Simulation summary

F-Si(110) surface with each top Si atom singly terminated, etch step (*Si)(*SiF)2SiF + HF(g) → (*SiF)2SiF2 + *SiH (HF breaking the Si-Si back bond), 1.25 nm² cell by r2SCAN+rVV10 (remark: this method missed its lab check on barriers) => activation barrier (from the adsorbed state) 1.64 eV, transition-state energy (relative to the separated reactants) 1.35 eV, reverse barrier 2.23 eV, overall barrier (largest rise from any state to a later one) 1.64 eV
organosilicate glass (SiCOH) with two methyl groups to three Si (modelled as Si27C18O45H54), reaction Si-CH3 + CH3OH → Si-OCH3 + CH4 of one molecule with one Si-CH3 bond, at one 1.83 Å bond picked for a low transition state, with the attacked Si bonded to 3 O and 1 C, and the leaving C to 3 H and 1 Si at angles of 111°, 111° and 111° to the bond by transition-state theory on r2SCAN+rVV10 (remark: not checked against measurements; the glass is a bond-switching model; no tunnelling or back reaction) => log10 of the prefactor in s⁻¹ (including the zero-point term, 900 °C) 12.0
monoclinic HfO2 [P21/c], Si on Hf's site, in its lowest form at each charge by hybrid DFT (HSE06) (remark: the supercell may bias an open shell's anisotropy; not checked against measurements) => transition level above the valence band top at a hydrostatic volume change of -1.5% (0/-1) 4.806 eV, transition level above the valence band top at a hydrostatic volume change of +1.5% (0/-1) 4.646 eV, transition level above the valence band top at +2% biaxial strain in the (001) plane (0/-1) 4.532 eV, transition level above the valence band top at -1% strain under uniaxial stress along [100] (0/-1) 4.758 eV, transition level above the valence band top at +1% strain under uniaxial stress along [100] (0/-1) 4.679 eV
bare (0001) surface of α-Al₂O₃, surface Al atom (bonded to 3 O, and to Br of the adsorbate; 0.5 Å above the adsorbate-free surface's top heavy atom) beside reacted SiBr4 (split into Br3Si (on Al and O) and Br (on Al)), coverage 0.73 per nm² by HSE06 ΔSCF on r2SCAN+rVV10 geometries (remark: its lab check passed, but had no case like this; its calibration, in a metal, may not carry over; other products may be lower) => core-level Al 2p3/2 binding energy (from the vacuum level of the adsorbate-free surface, calibrated to one measured line) 77.80 eV
gas-phase dissociative electron attachment e⁻ + Zr(NMe2)(OH)2 → Zr(NMe2)(OH) + OH⁻ by ωB97M-V//ωB97X-D3(BJ) (remark: not checked against measurements; a ground state's spin is unsure; spin-contaminated) => thermochemical threshold energy at 0 K 3.99 eV
one O atom filling a single Ni vacancy 0.2 Å beneath the Al/Ni-terminated (110) facet of NiAl, O relaxes off the site by RPBE on rescaled rev-vdW-DF2 geometries (remark: the same calculation in rev-vdW-DF2 missed its lab check on pure metals; metastable, as the impurity lies lower away from the site) => substitution energy (O taken from gaseous H2O minus H2, Ni returned to ferromagnetic solid Ni) 0.75 eV, segregation energy (from the like site 4.2 Å deep, negative if this site is favored) -0.96 eV
bare NiSi(010), in the setting Pnma, whose b is the shortest axis, surface Ni atom (bonded to 4 Si, and to O of the adsorbate; 0.1 Å above the adsorbate-free surface's top heavy atom) beside intact adsorbed EtCOOH, coverage 0.89 per nm² by r2SCAN ΔSCF on r2SCAN+rVV10 geometries (remark: its lab check passed, but had no case like this; the thin slab distorts; the surface is metastable, as it has a lower form; at best metastable, as a reacted form is lower; a bond of the surface opens) => core-level Ni 2p3/2 binding-energy shift (relative to the substrate's own line) -0.91 eV, initial-state part of the Ni 2p3/2 shift (relative to the substrate's own line) -0.78 eV, final-state (screening) part of the Ni 2p3/2 shift (relative to the substrate's own line) -0.13 eV
amorphous InGaZnO4 of low density (5.53 g/cm³), Zn atom (bonded to 4 O; 3.66 Å from the defect) at interstitial H (charge -1; as H on metal; nearest metals In at 1.7 Å, Ga at 2.9 Å, In at 2.9 Å, Ga at 3.4 Å and Ga at 3.5 Å) by HSE06 on r2SCAN geometries (remark: such values missed their lab check; a learned potential made the glass; usually not the lowest form at this charge; includes a lasting rearrangement of the glass) => quadrupole coupling C_Q of ⁶⁷Zn 17.4 MHz
antiparallel two-layer stack whose upper SnS₂ layer glides over the lower HfS₂ layer from AbC AcB to AbC BaC stacking order, sites lettered from the bottom, anions in capitals, strained to a common lattice by DFT (LDA) (remark: not checked against measurements) => peak interlayer shear stress (out of AbC AcB stacking) 451 MPa
decomposition CH₃CHNCH₃* → CH₃CNCH₃* + H* over MnP-structured RhSi (011), Si termination, axes b < a < c by harmonic transition-state theory on optB88-vdW//rev-vdW-DF2 (remark: the same calculation in rev-vdW-DF2 missed its lab check on barriers) => log10 of the forward rate constant in s⁻¹ (200 °C) 4.7, log10 of the forward rate constant in s⁻¹ (300 °C) 6.0, log10 of the forward rate constant in s⁻¹ (400 °C) 6.9, log10 of the backward rate constant in s⁻¹ (300 °C, per site at unit coverages) 5.7, log10 of the reaction probability per collision from the gas (300 °C) 0.0
extra calcium atom in sp² amorphous BN, charge 0, mean over cells' lowest sites by DD-PBE0 on r2SCAN geometries (remark: not checked against measurements; the glass is a bond-switching model; the guest binds to a flaw of the glass in some cells; the glass settled further in some cells; this method may prefer other sites) => solution energy (against a free Ca atom) -4.19 eV
gas-phase dissociative electron attachment e⁻ + GeCl3(OMe) → GeCl3 + OCH3⁻ by ωB97M-V//ωB97X-D3(BJ) (remark: not checked against measurements) => thermochemical threshold energy at 0 K 2.11 eV
the aqueous equilibrium [Ga(H2O)6]³⁺ + C10H12N2O8⁴⁻ ⇌ [Ga(C10H12N2O8)]⁻ + 6 H2O, ligand, in any protonation state: ethylenediaminetetraacetate by ωB97M-V/SMD//B3LYP-D4 with 12 explicit outer waters (remark: this method missed its lab check; the method's mean absolute error on like measurements is 1.8 log units; a structure keeps a stray imaginary mode) => log10 of the binding constant at 25 °C 37.8, standard Gibbs energy of reaction at 25 °C -215.8 kJ/mol
dissociative electron attachment to gas-phase Sn(NCO)₄ forming NCO⁻ and Sn(NCO)₃ by B2GP-PLYP-D3(BJ)//ωB97X-D3(BJ) (remark: not checked against measurements) => thermochemical threshold energy at 0 K 0.09 eV
B adatom on Cu(111) by optB88-vdW//rev-vdW-DF2 (remark: the same calculation in rev-vdW-DF2 missed its lab check) => formation energy (against BH3(g) and H2(g)) 1.01 eV
solid Zn2(C7H12NS2)4 (C7H12NS2 has SMILES S=C([S-])N1CCCCCC1), molecular crystal, space group P21/c, 2 formula units per primitive cell by rev-vdW-DF2 => density 1.583 g/cm³, lattice constant along the unique axis 10.237 Å
cluster of 2 Cu atoms on Co(0001), lowest form found, unreacted with the surface by r2SCAN+rVV10 (remark: this method missed its lab check) => binding energy per atom against isolated adatoms (positive if bound) 0.11 eV, energy to detach one atom as an isolated adatom 0.22 eV, energy per atom relative to the bulk metal 0.65 eV, binding energy per atom against free atoms (positive if bound) 3.49 eV
polar orthorhombic ZrO₂ (space group Pca2₁), (111) film at -2% biaxial strain, single domain, axis 1 the long one and 3 along the polarization as counted from fluorite by r2SCAN+rVV10 (remark: not checked against measurements) => elastic constant C11 427 GPa, elastic constant C22 400 GPa, elastic constant C33 370 GPa, elastic constant C23 132 GPa, elastic constant C13 133 GPa, elastic constant C12 179 GPa
second transition state in the aqueous cleavage of the Si-C bond of Si(CH3)2(OH)-CH3 (a cluster model of a low-k organosilicate) by acid hydrolysis with H3O⁺, 3 further explicit waters, etchant at 1 mol/L, dissociative path; at this point: H transfer by ωB97M-V/SMD//B3LYP-D4 => Si-C Wiberg bond order (bond to the leaving group) 0.04, intrinsic atomic orbital charge on the central Si 1.71 e, intrinsic atomic orbital charge on the leaving C -0.68 e
CH2 adsorbed on bare RuAl(110), coverage 1.00 per nm², intact by rev-vdW-DF2 (remark: the same calculation in r2SCAN+rVV10 missed its lab check) => adsorption energy (negative if bound) -4.49 eV
fluorine-terminated MgO(111) slab with 13.1 bridging F per nm², modified by substituting 2 F for each of 2.2 O atoms per nm², reaction O(surface) + F2(g) → 2 F(surface) + 1/2 O2(g), 0.92 nm² cell by r2SCAN+rVV10 (remark: not checked against measurements; a rebuilt layer, which a real surface needn't reach) => mean reaction energy (from zero up to this coverage) -3.95 eV
gaseous CClBrI2, name: bromochlorodiiodomethane by binary-encounter-Bethe (BEB) theory on Hartree-Fock orbitals with an ωB97M-V threshold (remark: not checked against measurements) => electron-impact ionization rate coefficient (Maxwellian electrons, kT = 2 eV) 7.2e-16 m³/s, electron-impact ionization rate coefficient (Maxwellian electrons, kT = 3 eV) 5.5e-15 m³/s, electron-impact ionization rate coefficient (Maxwellian electrons, kT = 5 eV) 3.3e-14 m³/s, electron-impact ionization rate coefficient (Maxwellian electrons, kT = 10 eV) 1.5e-13 m³/s
bare Mo(110) surface, phenylphosphonic acid adsorbed, 1.12 nm² cell, gas at 10 Pa by transition-state theory on rev-vdW-DF2//r2SCAN+rVV10 (remark: this method missed its lab check on desorption) => log10 of the equilibrium fractional coverage by the intact molecule, ignoring reactions (250 °C) 0.0
amorphous InGaZnO₄ with an amorphous Al₂O₃ overlayer, mean line of the regular Al atoms inside the amorphous Al2O3 in a stack by r2SCAN ΔSCF on HSE06 geometries (remark: one small model of the interface) => core-level Al 2p binding energy (from the valence band maximum of amorphous InGaZnO4, calibrated to one measured line) 72.63 eV
gaseous Ru(acac)3, name: tris(acetylacetonato)ruthenium by ωB97X-D3(BJ) => Hirshfeld charge on the Ru atom 0.57 e, least positive Hirshfeld charge on one acetylacetonato ligand -0.20 e, most positive Hirshfeld charge on one acetylacetonato ligand -0.18 e, Hirshfeld spin population on the Ru atom 0.82, lowest Hirshfeld spin population on one acetylacetonato ligand 0.04, highest Hirshfeld spin population on one acetylacetonato ligand 0.07
hydroxylated α-cristobalite SiO₂(101) with 4.9 single silanols per nm², reaction O-SiH2(NHtBu)* + NH3 → O-SiH2(NH2)* + tBuNH2 (co-reactant's ligand exchange; following O-H* + SiH2(NHtBu)2 → O-SiH2(NHtBu)* + tBuNH2; the grafted Si is bonded to one O of the surface), 1.63 nm² cell by r2SCAN+rVV10 (remark: this method missed its lab check on barriers; a higher saddle may lie on the way; a lower path may exist) => activation barrier (from the adsorbed state) 0.86 eV, transition-state energy (relative to the separated reactants) 0.17 eV, overall barrier (largest rise from any state to a later one, desorption included) 1.10 eV
a-GaZnO (Ga:Zn = 1:1), Zn atom (bonded to 4 O; 2.11 Å from the defect) at an O vacancy holding one H (charge -1; as H on metal; the missing O was bonded to 2 Ga and 2 Zn; nearest metals Ga at 1.3 Å, Zn at 1.8 Å, Zn at 2.1 Å, Zn at 3.2 Å and Zn at 3.4 Å) by DFT (r2SCAN) (remark: such values missed their lab check; a learned potential made the glass; metals trap two of the electrons, and in HSE06 such forms are almost never as stable as charge +1) => quadrupole coupling C_Q of ⁶⁷Zn -16.6 MHz, field-gradient asymmetry η 0.57
aqueous-phase oxidation of the silicon–hydrogen bond in Si(OH)F₂-H by peroxyacetic acid, 3 further explicit waters, etchant at 1 mol/L, an alternative to the lowest path found, multistep oxidation by ωB97M-V/SMD//B3LYP-D4 (remark: this method missed its lab check; probably too high, as this functional overestimates saddles with a long O-O bond) => Gibbs energy barrier at 25 °C (largest rise from the reactants or any minimum reached first) 85.3 kJ/mol
bare W(110) surface, reaction [S]* + HfCp(NMe2)3 → NMe2* + [S]Hf(C5H5)(NMe2)2* (HfCp(NMe2)3 = (cyclopentadienyl)tris(dimethylamido)hafnium) at a full inhibitor layer of butanethiol (bound by BuSH → C4H9* + S* + ½ H2; 2.7 per nm²), 1.48 nm² cell, gas at 10 Pa by transition-state theory on r2SCAN+rVV10 (remark: not checked against measurements; from a constrained structure, not a true saddle; with estimated vibrations) => log10 of the prefactor of the reaction from the adsorbed state in s⁻¹ (250 °C) 8.2, log10 of the rate constant of the reaction from the adsorbed state in s⁻¹ (250 °C) -12.2
pristine Ru(0001), surface Ru atom (bonded to 9 Ru, and to S of the adsorbate; level with the adsorbate-free surface's top heavy atom; one of 2 alike) beside intact adsorbed HexSH, coverage 0.99 per nm² by r2SCAN on r2SCAN+rVV10 geometries (remark: at best metastable, as a reacted form is lower) => Bader charge of Ru (ground state) 0.01 e, Bader charge of Ru (with the core hole, counting its charge) -0.27 e
gas-phase reaction SiH3(NiPr2) → SiH4 + iPrN=CMe2 by transition-state theory on CCSD(T)//PBE0-D3(BJ) (remark: not checked against measurements) => log10 of the high-pressure rate constant in s⁻¹ (200 °C) -20.2, log10 of the high-pressure rate constant in s⁻¹ (300 °C) -14.4, log10 of the high-pressure rate constant in s⁻¹ (400 °C) -10.3
TiSi2 [Fddd], randomly placed Si vacancies, 2.9 per 100 lattice sites, or 4% of the Si sites, atoms at rest, averaged over directions by r2SCAN + Kubo-Greenwood on PBEsol geometries (remark: not checked against measurements) => residual resistivity 65.3 μΩ cm, residual resistivity per defect concentration 23 μΩ cm per % of sites